Calculations on ordered Cd0.75Zn0.25Se (P-43m, cubic) with r²SCAN+rVV10 yield a surface energy of the most stable (001) termination of 0.589 J/m².
With DFT-r2SCAN, we obtain for Ir2 O7 Y2 (Fd-3m, cubic) (species: O2) an O2 release energy of 2.99 eV per molecule and a first-step weight loss due to O2 release of 9.5 %.